{"compound": "amorphous InGaZnO4 quenched at 3 K/ps", "system": "18 non-hydroxyl O atoms (those within 4 Å of the defect) at an O vacancy holding two H (charge +2; as one H on metal and a hydroxyl; the missing O was bonded to 3 In and 1 Zn; nearest metals In at 2.1 Å, In at 2.1 Å, In at 2.6 Å, Zn at 2.7 Å and Ga at 3.2 Å)", "method": "r2SCAN", "remark": "not checked against measurements; a learned potential made the glass; without the cell's charged background, about 0.2 eV higher per unit of positive charge", "mean initial-state ΔE_B(O 1s) relative to the same atoms with no defect [eV]": 0.24}
{"compound": "a-Ga2O3", "system": "12 O atoms (those within 4 Å of the defect) at an O vacancy holding one H (charge +1; as H on metal; the missing O was bonded to 3 Ga; nearest metals Ga at 1.8 Å, Ga at 2.0 Å, Ga at 2.9 Å, Ga at 3.0 Å and Ga at 3.4 Å)", "method": "r2SCAN", "remark": "not checked against measurements; a learned potential made the glass; without the cell's charged background, about 0.2 eV higher per unit of positive charge", "mean initial-state ΔE_B(O 1s) relative to the same atoms with no defect [eV]": 0.10}